First-principles data

According to ωB97M-V//ωB97X-D3(BJ), gaseous B(vinyl)3 (name: trivinylborane) has a C 2p character of the excess-electron orbital in the relaxed anion of 63 %, a B 2p character of the excess-electron orbital in the relaxed anion of 32 %, a fraction of the excess-electron orbital not spanned by the occupied free-atom shells at the anion equilibrium geometry of 5 % and a root-mean-square radius of the excess electron's orbital at the optimized anion geometry of 2.5 angstrom.
According to ωB97M-V//ωB97X-D3(BJ), gaseous InF3(py) (name: trifluoro(pyridine)indium) has a C 2p character of the excess-electron orbital in the relaxed anion of 74 %, a N 2p character of the excess-electron orbital in the relaxed anion of 23 % and a root-mean-square radius of the excess electron's orbital at the optimized anion geometry of 2.0 angstrom.
At the ωB97M-V//ωB97X-D3(BJ) level, gaseous CHFCl (name: chlorofluoromethyl radical) shows a C 2p character of the excess-electron orbital in the relaxed anion of 53 %, a C 2s character of the excess-electron orbital in the relaxed anion of 18 %, a Cl 3p character of the excess-electron orbital in the relaxed anion of 13 %, a F 2p character of the excess-electron orbital in the relaxed anion of 9 % and a root-mean-square radius of the excess electron's orbital at the optimized anion geometry of 1.5 angstrom.
At the ωB97M-V//ωB97X-D3(BJ) level, gaseous HfF4(C2H4) (name: (ethylene)tetrafluorohafnium) shows a C 2p character of the excess-electron orbital in the relaxed anion of 72 %, a Hf 5d character of the excess-electron orbital in the relaxed anion of 15 %, a F 2p character of the excess-electron orbital in the relaxed anion of 4 %, a fraction of the excess-electron orbital not spanned by the occupied free-atom shells at the anion equilibrium geometry of 5 % and a root-mean-square radius of the excess electron's orbital at the optimized anion geometry of 1.7 angstrom.
At the ωB97M-V//ωB97X-D3(BJ) level, gaseous RhMe(CO)3 (name: tricarbonyl(methyl)rhodium) shows a C 2p character of the excess-electron orbital in the relaxed anion of 62 %, an O 2p character of the excess-electron orbital in the relaxed anion of 22 %, a Rh 4d character of the excess-electron orbital in the relaxed anion of 4 %, a fraction of the excess-electron orbital not spanned by the occupied free-atom shells at the anion equilibrium geometry of 9 % and a root-mean-square radius of the excess electron's orbital at the optimized anion geometry of 2.4 angstrom.
According to ωB97M-V//ωB97X-D3(BJ), gaseous nBu (name: butyl radical) (remark: the ion is at best metastable) has a C 2p character of the excess-electron orbital in the relaxed anion of 81 %, a C 2s character of the excess-electron orbital in the relaxed anion of 8 %, a H 1s character of the excess-electron orbital in the relaxed anion of 7 % and a root-mean-square radius of the excess electron's orbital at the optimized anion geometry of 1.7 angstrom.
According to ωB97M-V//ωB97X-D3(BJ), gaseous Rh(SiH3)(CO)4 (name: tetracarbonyl(silyl)rhodium) has a C 2p character of the excess-electron orbital in the relaxed anion of 39 %, an O 2p character of the excess-electron orbital in the relaxed anion of 21 %, a Rh 4d character of the excess-electron orbital in the relaxed anion of 13 %, a Si 3p character of the excess-electron orbital in the relaxed anion of 12 %, a C 2s character of the excess-electron orbital in the relaxed anion of 7 % and a fraction of the excess-electron orbital not spanned by the occupied free-atom shells at the anion equilibrium geometry of 4 %.
At the ωB97M-V//ωB97X-D3(BJ) level, gaseous CF (name: carbon monofluoride) shows a C 2p character of the excess-electron orbital in the relaxed anion of 89 %, a F 2p character of the excess-electron orbital in the relaxed anion of 10 % and a root-mean-square radius of the excess electron's orbital at the optimized anion geometry of 1.4 angstrom.
According to ωB97M-V//ωB97X-D3(BJ), gaseous HfCl3(Me-amd) (name: trichloro(N,N'-dimethylacetamidinato)hafnium) has a C 2p character of the excess-electron orbital in the relaxed anion of 44 %, a N 2p character of the excess-electron orbital in the relaxed anion of 20 %, a Hf 5d character of the excess-electron orbital in the relaxed anion of 11 %, a H 1s character of the excess-electron orbital in the relaxed anion of 9 %, a C 2s character of the excess-electron orbital in the relaxed anion of 5 % and a fraction of the excess-electron orbital not spanned by the occupied free-atom shells at the anion equilibrium geometry of 8 %.
According to ωB97M-V//ωB97X-D3(BJ), gaseous BBr3(py) (name: tribromo(pyridine)boron) has a C 2p character of the excess-electron orbital in the relaxed anion of 74 %, a N 2p character of the excess-electron orbital in the relaxed anion of 20 % and a root-mean-square radius of the excess electron's orbital at the optimized anion geometry of 2.1 angstrom.
According to ωB97M-V//ωB97X-D3(BJ), gaseous Ni(CO)2(NCMe) (name: (acetonitrile)dicarbonylnickel) has a C 2p character of the excess-electron orbital in the relaxed anion of 36 %, a N 2p character of the excess-electron orbital in the relaxed anion of 30 %, a C 2s character of the excess-electron orbital in the relaxed anion of 10 %, a H 1s character of the excess-electron orbital in the relaxed anion of 5 %, a fraction of the excess-electron orbital not spanned by the occupied free-atom shells at the anion equilibrium geometry of 14 % and a root-mean-square radius of the excess electron's orbital at the optimized anion geometry of 2.4 angstrom.
According to ωB97M-V//ωB97X-D3(BJ), gaseous C2H (name: ethynyl radical) has a C 2p character of the excess-electron orbital in the relaxed anion of 59 %, a C 2s character of the excess-electron orbital in the relaxed anion of 34 %, a fraction of the excess-electron orbital not spanned by the occupied free-atom shells at the anion equilibrium geometry of 5 % and a root-mean-square radius of the excess electron's orbital at the optimized anion geometry of 1.2 angstrom.
At the ωB97M-V//ωB97X-D3(BJ) level, gaseous RuH2(CO)3 (name: tricarbonyldihydridoruthenium) shows a C 2p character of the excess-electron orbital in the relaxed anion of 40 %, a Ru 4d character of the excess-electron orbital in the relaxed anion of 19 %, an O 2p character of the excess-electron orbital in the relaxed anion of 15 %, a H 1s character of the excess-electron orbital in the relaxed anion of 12 %, a Ru 5s character of the excess-electron orbital in the relaxed anion of 6 % and a fraction of the excess-electron orbital not spanned by the occupied free-atom shells at the anion equilibrium geometry of 6 %.
According to ωB97M-V//ωB97X-D3(BJ), gaseous Al(acac)3 (name: tris(acetylacetonato)aluminium) has a C 2p character of the excess-electron orbital in the relaxed anion of 64 %, an O 2p character of the excess-electron orbital in the relaxed anion of 22 %, a H 1s character of the excess-electron orbital in the relaxed anion of 9 %, a fraction of the excess-electron orbital not spanned by the occupied free-atom shells at the anion equilibrium geometry of 5 % and a root-mean-square radius of the excess electron's orbital at the optimized anion geometry of 2.1 angstrom.
According to ωB97M-V//ωB97X-D3(BJ), gaseous GaF3(CO) (name: carbonyltrifluorogallium) has a C 2p character of the excess-electron orbital in the relaxed anion of 52 %, an O 2p character of the excess-electron orbital in the relaxed anion of 26 %, a F 2p character of the excess-electron orbital in the relaxed anion of 7 %, a Ga 4s character of the excess-electron orbital in the relaxed anion of 6 %, a fraction of the excess-electron orbital not spanned by the occupied free-atom shells at the anion equilibrium geometry of 6 % and a root-mean-square radius of the excess electron's orbital at the optimized anion geometry of 1.6 angstrom.
At the ωB97M-V//ωB97X-D3(BJ) level, gaseous InMe3(C2H4) (name: (ethylene)trimethylindium) shows a C 2p character of the excess-electron orbital in the relaxed anion of 83 %, an In 5p character of the excess-electron orbital in the relaxed anion of 5 % and a root-mean-square radius of the excess electron's orbital at the optimized anion geometry of 1.9 angstrom.
At the ωB97M-V//ωB97X-D3(BJ) level, gaseous CH2tBu (name: neopentyl radical) shows a C 2p character of the excess-electron orbital in the relaxed anion of 85 %, a C 2s character of the excess-electron orbital in the relaxed anion of 10 % and a root-mean-square radius of the excess electron's orbital at the optimized anion geometry of 1.7 angstrom.
According to ωB97M-V//ωB97X-D3(BJ), gaseous W(CO)4(CNMe) (name: tetracarbonyl(methyl isocyanide)tungsten) has a C 2p character of the excess-electron orbital in the relaxed anion of 48 %, a W 5d character of the excess-electron orbital in the relaxed anion of 20 %, an O 2p character of the excess-electron orbital in the relaxed anion of 12 %, a N 2p character of the excess-electron orbital in the relaxed anion of 5 %, a fraction of the excess-electron orbital not spanned by the occupied free-atom shells at the anion equilibrium geometry of 6 % and a root-mean-square radius of the excess electron's orbital at the optimized anion geometry of 2.3 angstrom.
According to ωB97M-V//ωB97X-D3(BJ), gaseous acnac (name: the neutral radical of the 4-methylamino-3-penten-2-onato ligand) has a C 2p character of the excess-electron orbital in the relaxed anion of 51 %, a N 2p character of the excess-electron orbital in the relaxed anion of 26 %, an O 2p character of the excess-electron orbital in the relaxed anion of 19 % and a root-mean-square radius of the excess electron's orbital at the optimized anion geometry of 2.0 angstrom.
According to ωB97M-V//ωB97X-D3(BJ), gaseous RuCpH(CO)2 (name: dicarbonyl(cyclopentadienyl)hydridoruthenium) (remark: the ion is at best metastable) has a C 2p character of the excess-electron orbital in the relaxed anion of 39 %, a Ru 4d character of the excess-electron orbital in the relaxed anion of 31 %, a C 2s character of the excess-electron orbital in the relaxed anion of 12 %, an O 2p character of the excess-electron orbital in the relaxed anion of 11 %, a fraction of the excess-electron orbital not spanned by the occupied free-atom shells at the anion equilibrium geometry of 8 % and a root-mean-square radius of the excess electron's orbital at the optimized anion geometry of 2.2 angstrom.
At the ωB97M-V//ωB97X-D3(BJ) level, gaseous SiH2(CO) (name: carbonyldihydridosilicon) shows a C 2p character of the excess-electron orbital in the relaxed anion of 46 %, an O 2p character of the excess-electron orbital in the relaxed anion of 25 %, a Si 3p character of the excess-electron orbital in the relaxed anion of 12 %, a fraction of the excess-electron orbital not spanned by the occupied free-atom shells at the anion equilibrium geometry of 9 % and a root-mean-square radius of the excess electron's orbital at the optimized anion geometry of 1.8 angstrom.
According to ωB97M-V//ωB97X-D3(BJ), gaseous AuMe(C2H4) (name: (ethylene)(methyl)gold) has a C 2p character of the excess-electron orbital in the relaxed anion of 82 %, an Au 6s character of the excess-electron orbital in the relaxed anion of 9 % and a root-mean-square radius of the excess electron's orbital at the optimized anion geometry of 2.1 angstrom.
At the ωB97M-V//ωB97X-D3(BJ) level, gaseous RuH2(CO)4 (name: tetracarbonyldihydridoruthenium) shows a C 2p character of the excess-electron orbital in the relaxed anion of 47 %, an O 2p character of the excess-electron orbital in the relaxed anion of 24 %, a Ru 4d character of the excess-electron orbital in the relaxed anion of 13 %, a C 2s character of the excess-electron orbital in the relaxed anion of 9 %, a fraction of the excess-electron orbital not spanned by the occupied free-atom shells at the anion equilibrium geometry of 5 % and a root-mean-square radius of the excess electron's orbital at the optimized anion geometry of 1.9 angstrom.
At the ωB97M-V//ωB97X-D3(BJ) level, gaseous W(CO)4 (name: tetracarbonyltungsten) shows a C 2p character of the excess-electron orbital in the relaxed anion of 35 %, a W 6s character of the excess-electron orbital in the relaxed anion of 18 %, a W 5d character of the excess-electron orbital in the relaxed anion of 18 %, an O 2p character of the excess-electron orbital in the relaxed anion of 13 %, a C 2s character of the excess-electron orbital in the relaxed anion of 5 % and a fraction of the excess-electron orbital not spanned by the occupied free-atom shells at the anion equilibrium geometry of 11 %.